Simulation summary

We ran r²SCAN on HSE06 geometries on the point defect Ag_{Zr} in monoclinic ZrO2 (space group P21/c) (q = 0, S = 1/2, approximately C1 symmetry) (remark: a lower, rearranged state exists) and found that its total spin population on the Ag atoms is 0.01 electrons, its total spin population on the O atoms is 1.03 electrons and its total spin population on the Zr atoms is -0.03 electrons.